Calculations on [Ir(OH)₅(H₂O)]2- in aqueous media (octahedral, singlet) with B3LYP-D4/C-PCM with 12 explicit outer waters yield an average Ir–OH bond length of 2.072 Å, an average Ir–OH₂ bond length of 2.122 Å, an avg. no. of H-bonds donated to outer H₂O of 5.3 and an avg. no. of H-bonds accepted from outer H₂O of 10.